Calculated properties

r2SCAN predicts that TaNbS in P4/nmm has a shear modulus of 49 GPa and a tensile modulus of 121 GPa.

PBEsol predicts that UCo2B2 in I4/mmm has a shear modulus of 124 GPa and a tensile modulus of 319 GPa.

r2SCAN gives Ni8Cu3Ga4Sn2Ge2 in Pm a shear modulus of 64 GPa and a tensile modulus of 168 GPa.

r2SCAN+rVV10 predicts that HgCd6Te7 in R3 has a shear modulus of 14 GPa and a tensile modulus of 37 GPa.

r2SCAN+rVV10 predicts that Ba3Ga2N4 in Pnna has a shear modulus of 33 GPa and a tensile modulus of 88 GPa.

r2SCAN gives CaNd2Ga2O7 in Cmc21 a shear modulus of 73.7 GPa and a tensile modulus of 193 GPa.

r2SCAN+rVV10 predicts that RhSbSe in P2_13 has a shear modulus of 77 GPa and a tensile modulus of 193 GPa.

r2SCAN+U+rVV10 predicts that Mn3(SeO3)4 in P-1 has a shear modulus of 16 GPa and a tensile modulus of 41 GPa.

r2SCAN gives GdAg15Al7[BO3(OH)](BO4)7 in P1 a shear modulus of 44 GPa and a tensile modulus of 118 GPa.

r2SCAN gives ZnAlMoO4 in P-4m2 a shear modulus of 95 GPa and a tensile modulus of 248 GPa.

r2SCAN predicts that CaZr12C8O8 in R-3m has a shear modulus of 81 GPa and a tensile modulus of 196 GPa.

r2SCAN+D4 predicts that BiAsSe3 in C2/m has a shear modulus of 16 GPa and a tensile modulus of 39 GPa.

r2SCAN gives CsCl-type ZrZn a shear modulus of 53 GPa and a tensile modulus of 137 GPa.

r2SCAN predicts that ZnTaNbO6 in Pbcn has a shear modulus of 57 GPa and a tensile modulus of 154 GPa.

r2SCAN gives brownmillerite-type Ca2Al2O5 a shear modulus of 86 GPa and a tensile modulus of 217 GPa.

r2SCAN+rVV10 gives Mg10P4N13F in Cm a shear modulus of 82 GPa and a tensile modulus of 207 GPa.

r2SCAN+rVV10 gives La3AlC3 in Pmma a shear modulus of 34 GPa and a tensile modulus of 86 GPa.

r2SCAN predicts that Gd4LuSc3O12 in P-1 has a shear modulus of 65 GPa and a tensile modulus of 172 GPa.

r2SCAN predicts that Sc4SnS3 in Pnnm has a shear modulus of 44 GPa and a tensile modulus of 114 GPa.

r2SCAN+rVV10 gives KLiSc2Te4 in Cmcm a shear modulus of 21 GPa and a tensile modulus of 53 GPa.

r2SCAN predicts that Pd20Sn13 in C2 has a shear modulus of 39 GPa and a tensile modulus of 107 GPa.

r2SCAN predicts that V6CN in C2/c has a shear modulus of 89 GPa and a tensile modulus of 237 GPa.

r2SCAN+U gives Mg4Fe7Cr(SO4)8F8 in P-1 a shear modulus of 36 GPa and a tensile modulus of 92 GPa.

r2SCAN+rVV10 gives Cu4ZrTe4 in I-42m a shear modulus of 29 GPa and a tensile modulus of 76 GPa.

r2SCAN predicts that PtGe3O8 in P-42_1m has a shear modulus of 129 GPa and a tensile modulus of 332 GPa.

r2SCAN+rVV10 predicts that PrSiC6 in P6/mmm has a shear modulus of 72 GPa and a tensile modulus of 185 GPa.

r2SCAN+rVV10 predicts that Cs2HfO3 in Pnma has a shear modulus of 16 GPa and a tensile modulus of 42 GPa.

r2SCAN gives CsNbTeO6 in P4_122 a shear modulus of 91 GPa and a tensile modulus of 221 GPa.

r2SCAN gives HfNbO3N in P-1 a shear modulus of 107 GPa and a tensile modulus of 278 GPa.

r2SCAN predicts that ReAsS in Pmn2_1 has a shear modulus of 132 GPa and a tensile modulus of 314 GPa.

r2SCAN+rVV10 predicts that CuIn3Se5 in P1 has a shear modulus of 19 GPa and a tensile modulus of 48 GPa.

r2SCAN gives Zn2TaN3 in Cmc2_1 a shear modulus of 60 GPa and a tensile modulus of 161 GPa.